First-principles data

star-C4 adsorbed on Si-terminated PtSi(011) (axes b < a < c), star-C4: three bare carbon atoms around a fourth; r²SCAN+rVV10//rev-vdW-DF2 (remark: the same calculation in rev-vdW-DF2 missed its lab check; the surface itself rearranges); E$_{form}$ using CH$_{4}$ gas and H$_{2}$ gas as references 11.46 eV
bare (111) face of copper, reaction C4H9S* → C4H9* + S* at a full inhibitor layer of butanethiol (bound by BuSH → C4H9S* + ½ H2; 6.1 per nm²), 1.48 nm² surface unit cell; r²SCAN+rVV10; d$_{TS}$(S–C) of the bond cleaved in the reaction 2.62 Å; lower bound on the magnitude of the imaginary vibrational frequency at the transition state 161 cm-1
amorphous In-Ga-Zn oxide (In:Ga:Zn = 2:1:2), In atom (neighbours O at 2.04, 2.13, 2.14, 2.17 and 2.33 Å; nearest metal Ga at 3.22 Å; 5.02 Å from the defect) at an O vacancy (charge +1; the missing O was bonded to 1 In and 2 Ga; nearest metals Ga at 1.7 Å, Ga at 1.9 Å, In at 2.6 Å, Ga at 3.1 Å and Zn at 3.4 Å); HSE06 on r²SCAN geometries (remark: not checked against measurements; a learned potential made the glass; this method's Ga and In couplings were 30 to 70% too small in two measured radicals; the isotropic part lacks core polarization; this form is never the stable one in HSE06); isotropic ¹¹⁵In HFCC 56.8 MHz; smallest-magnitude principal value of the ¹¹⁵In hyperfine tensor 53.4 MHz; ¹¹⁵In hyperfine coupling tensor principal component (intermediate in magnitude) 53.4 MHz; largest-magnitude eigenvalue of the In-115 hyperfine matrix 63.5 MHz
hcp Ru [P63/mmc], Co on Ru's site next to a vacancy of Ru, in the lowest form on its migration path; PBEsol (remark: a rival form or path lies close; this method missed its lab check); V$_{rel}$ -6.9 Å³
amorphous indium gallium oxide with an atomic In:Ga ratio of 1:5, O atom (bonded to 3 Ga; 1.59 Å from the defect) at an O vacancy (charge +2; the missing O was bonded to 3 Ga; nearest metals Ga at 2.0 Å, Ga at 2.1 Å, Ga at 2.5 Å, In at 3.0 Å and Ga at 3.3 Å); r2SCAN (remark: such values missed their lab check; a learned potential made the glass); nuclear quadrupole coupling constant C_Q of ¹⁷O 6.32 MHz; quadrupolar asymmetry parameter η$_{Q}$ 0.59
the aqueous cleavage of the Si-Si bond of Si(SiH3)(OH)2-SiH3 (a cluster model of silicon) by F⁻, 3 further explicit waters, etchant at 1 mol/L, associative path; r²SCAN-D4/SMD//B3LYP-D4 (remark: this method missed its lab check; the change with temperature is unreliable); decadic logarithm of the Eyring–Polanyi rate per bond in s⁻¹ at 80 °C with etchant at 1 mol dm⁻³ 4.9
yttrium-doped wurtzite Al$_{0.67}$Sc$_{0.33}$N (8.33% of cation sites), (0001)-oriented film at +3% biaxial strain, single Al$_{28}$Sc$_{16}$Y$_{4}$N$_{48}$ special quasirandom structure, monodomain; r²SCAN+rVV10; clamped-ion C33 320 GPa
bare Ir(111), Mo atom (in F5Mo; bonded to 5 F, and to Ir of the surface) of the adsorbed product of the step MoF6 → MoF5* + F*, coverage 0.98 per nm²; r²SCAN on r²SCAN+rVV10 geometries (remark: the product may have lower forms); Bader effective charge of molybdenum in the ground state 2.45 e; atoms-in-molecules (AIM) charge on Mo with the core vacancy present and its charge counted 2.01 e; number of electrons gained by the adsorbate on core-hole formation from Bader analysis, which overestimates the charge transfer 1.24
one chlorine atom introduced into the amorphous WSi$_{2}$ structure, in one cell, at the most stable site, with nearby atoms W 2.38, W 2.45, Si 2.92 Å away; r2SCAN (remark: a most stable site has a host atom moved to another place, and a lower one may have been missed; a learned potential made the glass); Bader charge on Cl -0.65 e; Cl partial volume (approx.) 14.4 Å³; max. host atom displacement (Si moves most) 2.97 Å
non-crystalline SiO$_{2}$ with 4.1 surface OH groups per square nanometer, reaction O-H* + AlMe2(OiPr) → O-AlMe2* + iPrOH (AlMe2(OiPr) = isopropoxodimethylaluminium) at a full inhibitor layer of bis(dimethylamino)dimethylsilane (bound by SiMe2(NMe2)2 + H* → SiC4H12N* + C2H7N; 2.1 per nm²), 1.45 nm² surface unit cell; r²SCAN+rVV10 (remark: one patch of a glass that a learned potential made; the slab has a lower form); net Bader charge of the reacting Al atom at the TS 2.47 e
2H-WSe2 [P63/mmc], interstitial K; DD-RSH-CAM (remark: a lower state may be missing; this method missed its lab check); highest stable defect charge state 1 e; q$_{min}$ (lowest stable charge state) 0.00 e
bare W(110), HfCl4 adsorbed on a full inhibitor layer of butyltrihydroxysilane (bound by Si(nBu)(OH)3 → SiC4H11O3* + ½ H2; 5.4 per nm²), less one molecule per cell,, 1.48 nm² cell; r²SCAN+rVV10 (remark: not checked against measurements; the reference layer relaxed to a lower form); molecular adsorption energy, E(surface + molecule) − E(surface) − E(molecule) -0.40 eV
Mo adatom on a free-standing 1T-ZrS$_{2}$ monolayer with a nearest-neighbour S divacancy across the layer, one vacancy in the top and one in the bottom face, where the adatom comes to rest; r²SCAN+rVV10; Bader charge of Mo -0.27 e; Mo magnetic moment (Hirshfeld) 1.25 μ_B; total spin magnetic moment 2 μ_B; r$_{min}$(Mo–S) 2.39 Å; r$_{min}$(Mo–Zr) 2.69 Å
cubic Laves phase HfNi$_{2}$, r2SCAN-relaxed structure; HSE06 + Boltzmann transport with a constant mean free path (remark: not checked against measurements); transverse orbital magnetoresistance ratio averaged over three axes for field times mean free path of 100 T nm 1.6 %; transverse orbital magnetoresistance ratio averaged over three axes for field times mean free path of 1000 T nm 57 %; orbital Δρ/ρ (B ∥ I, three-axis average, Bℓ = 100 T nm) 0.45 %; orbital Δρ/ρ (B ∥ I, three-axis average, Bℓ = 1000 T nm) 5.9 %
gaseous GeCl2Br, name: bromodichlorogermyl radical; ωB97M-V//ωB97X-D3(BJ); cation energy change on optimisation from the neutral molecule's geometry -1.12 eV; E(anion//anion) − E(anion//neutral) -0.91 eV
surface step MoO$_{2}$Cl$_{2}$* + Si* → MoO$_{2}$Cl* + SiCl* on the (321) face of molybdenum; harmonic transition-state theory on RPBE//rev-vdW-DF2; 200 °C forward rate constant per site at unit coverages, log10(k/s⁻¹) 2.9; 300 °C forward rate constant per site at unit coverages, log10(k/s⁻¹) 4.7; 400 °C forward rate constant per site at unit coverages, log10(k/s⁻¹) 6.0; common logarithm of the rate constant of the back reaction in s⁻¹ per site, at 300 °C and unit coverages 8.4